Computed values

Formula	Symmetry	Case	Functional	Remark	Result
Cs₄PaO₂(CO₃)₃	C2/c, no. 15	-	r²SCAN	-	Cs RMS displacement per axis at 0 K 0.050 Å; Pa RMS displacement per axis at 0 K 0.034 Å; C RMS displacement per axis at 0 K 0.060 Å; O RMS displacement per axis at 0 K 0.075 Å
AlTaS₄	P2/m, no. 10	hole transport	r2SCAN+SOC	The undoped crystal's own electrons and holes change the coefficient by 10 μV/K or more up to 10¹⁸ per cm³ at 300 K, up to 10²⁰ at 600 K and up to 10²⁰ at 900 K, and the second set's often at heavier doping and lower temperature too. Those values, of which some even have their sign reversed, hang on the gap, and on giving electrons and holes the same relaxation time. r2SCAN usually makes a gap too narrow. HSE06 gives these bands a gap of 0.55 eV	Seebeck coefficient S at T = 900 K and doping concentration 1e+18 cm⁻³ -85 μV/K; Seebeck coefficient S at T = 900 K and doping concentration 1e+19 cm⁻³ -63 μV/K; Seebeck coefficient S at T = 900 K and doping concentration 1e+20 cm⁻³ 135 μV/K; Seebeck coefficient S at T = 900 K and doping concentration 1e+21 cm⁻³ 150 μV/K